MgAl$_2$GeN$_4$ in #121, +1.5% (100) biaxial strain by PBEsol on HSE06 bands+SOC => mean mobility of electrons over crystal directions at 300 K 764.0 cm²/Vs, mean mobility of electrons parallel to the strained plane at T = 300 K 734.8 cm²/Vs, cross-plane electron mobility (normal to the strained plane, 300 K) 822.3 cm²/Vs
B3AlP3As in Amm2 by MS0 => formation energy from the elements -0.21 eV atom⁻¹
Ba$_2$SnBiO$_6$ in #225 by vdW-DF-cx => formation energy from the elements -2.16 eV atom⁻¹
NbBSe in #166 by HSE06+D3(BJ) => atomic volume 14.1 A^3/atom
BaMgPdCd in #8 by GGA-PBEsol => atomic volume 27.3 A^3/atom
Tl$_3$ClBr$_2$ in #164 by PBEsol+SOC => lowest zone-center optical phonon frequency (negative if imaginary) 29.16 1/cm
Sr2RuBO6 in Fm-3m by PBEsol+DMFT (remark: not the ground state) => largest paramagnetic-state d-shell local moment at long times 2.251 μ_B, max. instantaneous d moment 2.596 μ_B
inverse perovskite Sc$_3$InN by r²SCAN+SOC => electronic DOS in a window of about ±0.2 eV centered on the Fermi energy 0.475 states/eV per atom